Computed values

1. bare W(110) versus amorphous SiO2 with 4.1 OH per nm², initial uptake of HfI4 after the inhibitor 3-hexyne (100 Pa; a layer with a one-molecule gap in each cell wherever it stays), precursor at 10 Pa: transition-state theory on rev-vdW-DF2//r2SCAN+rVV10 (no better than guessing on published processes) (remark: this method missed its lab check on sticking probabilities; first steps on ideal surfaces, not a film's selectivity; one patch of a glass that a learned potential made; the reference surface relaxed to a lower form; the slab has a lower form; this approach missed its lab check on selectivity; uptake on W(110) may be too high) log10 of the ratio of the uptake rate on W(110) to that on SiO2 at 150 °C 0.0, log10 of the ratio of the uptake rate on W(110) to that on SiO2 at 250 °C 0.0
2. α-quartz SiO2, substitutional Fe impurity at the Si site, total magnetic moment 4 μB for q = 0 and 5 μB for q = -1, metastable configuration at q = -1: r2SCAN meta-GGA (remark: this method missed its lab check) (0/-1) thermodynamic transition level above the valence band edge 2.11 eV, (0/-1) thermodynamic transition level below the conduction band edge 4.50 eV
3. gaseous BCl(NMe2)2, name: chlorobis(dimethylamino)borane: ωB97M-V//ωB97X-D3(BJ) ionization energy without geometry relaxation 8.20 eV
4. clean ruthenium (0001) surface, reaction TiCl4 → TiCl3* + Cl* at a full inhibitor layer of aniline (bound by aniline → C6H6N* + ½ H2; 1.9 per nm²), less one molecule per cell,, surface cell area 1.57 nm², p = 10 Pa: transition-state theory on optB88-vdW//r2SCAN+rVV10 (remark: not checked against measurements; from a constrained structure, not a true saddle; other bonds change too; the product can fall back, so it assumes a further step that takes 1 s; with estimated vibrations) log10 of the site-normalised net rate (s⁻¹) at 150 °C, parallel reactions not considered 2.4, log10 of the site-normalised net rate (s⁻¹) at 250 °C, parallel reactions not considered 2.1, log10 of the site-normalised net rate (s⁻¹) at 350 °C, parallel reactions not considered 1.9
5. Hf site occupied by Ti in a stack of amorphous HfO2 between two TiN(001) contacts, 2.1 Å from the outermost atomic plane of the electrode at interface 1, coordinated by 1 N and 5 O, 8.6×10¹³ cm⁻²: DFT (PBEsol) (remark: one site in one model; not checked against measurements) formation energy at the electrode's Fermi level (against hcp Ti and hcp Hf) 0.78 eV
6. hydroxylated β-Ga2O3(010) surface (5.8 terminal OH nm⁻², 5.8 bridging OH nm⁻²), reaction O-H* + Sn(tBu)(NMe2)3 → O-Sn(tBu)(NMe2)2* + HNMe2 (first ligand exchange), periodic surface cell, 1.37 nm²: r2SCAN+rVV10 (remark: this method missed its lab check on barriers; includes a rearrangement after desorption; other bonds change too) overall barrier height, largest energy difference between any state and a later, higher one, counting desorption 0.12 eV
7. tetragonal BaTiO3 in P4mm, substitutional Ga impurity at the Ti site, each chemical potential set to the energy per atom of the pure element: rev-vdW-DF2 with HSE06 band edges (remark: the perfect host is probably unstable at 0 K; not checked against measurements) defect formation energy E^f for a mid-gap Fermi level 4.94 eV, equilibrium charge state for a mid-gap Fermi level -1 e
8. face-centered cubic Li: r2SCAN meta-GGA a-axis lattice constant 4.3806 Å [experiment: a = 4.41 Å (A1, produced by deformation at low temperature)]